First-principles data

## ordered Mg0.2Zn0.8S0.2Se0.8 [No. 160]
DFT-PBEsol results
enthalpy of formation: -0.78 eV/atom